DFT results

We ran Boltzmann equation in r2SCAN on CoZn$_{2}$O$_{3}$ in Imm2, orthorhombic (temperature: 300) (remark: without scattering by spins) and found that its r2SCAN direction-averaged lattice thermal conductivity κ$_{L}$ at 300 K is 47.8 W/m·K, its smallest principal value of the lattice thermal conductivity tensor at 300 K from the Boltzmann transport equation with r²SCAN is 46.36 W/m·K and its max-to-min anisotropy ratio of the phonon thermal conductivity at 300 K from r²SCAN BTE calculations is 1.08.
When SrCs$_{3}$SiS$_{4}$I in P2$_{1}$/c, monoclinic (temperature: 300) is calculated with Boltzmann equation in r2SCAN, the r2SCAN direction-averaged lattice thermal conductivity κ$_{L}$ at 300 K is 0.26 W/m·K, the smallest principal value of the lattice thermal conductivity tensor at 300 K from the Boltzmann transport equation with r²SCAN is 0.18 W/m·K, the max-to-min anisotropy ratio of the phonon thermal conductivity at 300 K from r²SCAN BTE calculations is 1.66, the mean relative spectral width of the phonon modes at 300 K from Boltzmann transport theory at the r²SCAN level is 6.12 % and the off-diagonal fraction κ$_{OD}$/κ$_{L}$ at 300 K (BTE, r2SCAN) is 53.59 %.
When Sm$_{2}$O$_{4}$ in C2/m, monoclinic (temperature: 300) is calculated with Boltzmann equation in r2SCAN, the r2SCAN direction-averaged lattice thermal conductivity κ$_{L}$ at 300 K is 11.8 W/m·K, the smallest principal value of the lattice thermal conductivity tensor at 300 K from the Boltzmann transport equation with r²SCAN is 9.61 W/m·K, the max-to-min anisotropy ratio of the phonon thermal conductivity at 300 K from r²SCAN BTE calculations is 1.35, the mean relative spectral width of the phonon modes at 300 K from Boltzmann transport theory at the r²SCAN level is 1.55 % and the off-diagonal fraction κ$_{OD}$/κ$_{L}$ at 300 K (BTE, r2SCAN) is 1.41 %.
We ran Boltzmann equation in r2SCAN on LiBe2BO4 in I-42m (temperature: 300) and found that its r2SCAN direction-averaged lattice thermal conductivity κ$_{L}$ at 300 K is 87.0 W/m·K, its smallest principal value of the lattice thermal conductivity tensor at 300 K from the Boltzmann transport equation with r²SCAN is 85.20 W/m·K, its max-to-min anisotropy ratio of the phonon thermal conductivity at 300 K from r²SCAN BTE calculations is 1.06, its mean relative spectral width of the phonon modes at 300 K from Boltzmann transport theory at the r²SCAN level is 0.31 % and its off-diagonal fraction κ$_{OD}$/κ$_{L}$ at 300 K (BTE, r2SCAN) is 0.36 %.
We ran Boltzmann equation in r2SCAN on SiTe$_{2}$ in P2$_{1}$/c, monoclinic (temperature: 300) and found that its r2SCAN direction-averaged lattice thermal conductivity κ$_{L}$ at 300 K is 0.81 W/m·K, its smallest principal value of the lattice thermal conductivity tensor at 300 K from the Boltzmann transport equation with r²SCAN is 0.57 W/m·K, its max-to-min anisotropy ratio of the phonon thermal conductivity at 300 K from r²SCAN BTE calculations is 1.65, its mean relative spectral width of the phonon modes at 300 K from Boltzmann transport theory at the r²SCAN level is 1.04 % and its off-diagonal fraction κ$_{OD}$/κ$_{L}$ at 300 K (BTE, r2SCAN) is 15.56 %.
When BeZn$_{3}$Se$_{4}$ in I$\bar{4}$2m, tetragonal (temperature: 300) is calculated with Boltzmann equation in r2SCAN, the r2SCAN direction-averaged lattice thermal conductivity κ$_{L}$ at 300 K is 15.2 W/m·K, the smallest principal value of the lattice thermal conductivity tensor at 300 K from the Boltzmann transport equation with r²SCAN is 14.66 W/m·K, the max-to-min anisotropy ratio of the phonon thermal conductivity at 300 K from r²SCAN BTE calculations is 1.06, the mean relative spectral width of the phonon modes at 300 K from Boltzmann transport theory at the r²SCAN level is 0.66 % and the off-diagonal fraction κ$_{OD}$/κ$_{L}$ at 300 K (BTE, r2SCAN) is 0.70 %.
We ran Boltzmann equation in r2SCAN on delafossite CuInO2 in R-3m (temperature: 300) and found that its r2SCAN direction-averaged lattice thermal conductivity κ$_{L}$ at 300 K is 30.0 W/m·K, its smallest principal value of the lattice thermal conductivity tensor at 300 K from the Boltzmann transport equation with r²SCAN is 26.53 W/m·K, its max-to-min anisotropy ratio of the phonon thermal conductivity at 300 K from r²SCAN BTE calculations is 1.40, its mean relative spectral width of the phonon modes at 300 K from Boltzmann transport theory at the r²SCAN level is 1.11 % and its off-diagonal fraction κ$_{OD}$/κ$_{L}$ at 300 K (BTE, r2SCAN) is 0.37 %.
When MgSc(CN2)N in #160 (temperature: 300) is calculated with Boltzmann equation in r2SCAN, the r2SCAN direction-averaged lattice thermal conductivity κ$_{L}$ at 300 K is 14.3 W/m·K, the smallest principal value of the lattice thermal conductivity tensor at 300 K from the Boltzmann transport equation with r²SCAN is 10.69 W/m·K, the max-to-min anisotropy ratio of the phonon thermal conductivity at 300 K from r²SCAN BTE calculations is 1.50, the mean relative spectral width of the phonon modes at 300 K from Boltzmann transport theory at the r²SCAN level is 1.39 % and the off-diagonal fraction κ$_{OD}$/κ$_{L}$ at 300 K (BTE, r2SCAN) is 1.72 %.